Formula, Symmetry, System, Functional, Result
ZrAl3, C2/m, "Ti substituting for Zr, 1 in 8", DFT-PBEsol, density of states within about 0.4 eV of the Fermi energy 0.284 states/eV per atom
(11-20) CaHfNP surface, #160, 3.5 Å thin film, DFT (LDA), computed band gap 1.8 eV
Ga₆P₃AsSb₂, #6, -, DFT-PBEsol, computed HOMO-LUMO gap 0.000 eV
MgNi₄O₅, #166, -, DFT-PBEsol, density of states within about 0.4 eV of the Fermi energy 0.608 states/eV per atom; spin polarization near E_F -21.73 %; largest on-site spin moment 1.390 μB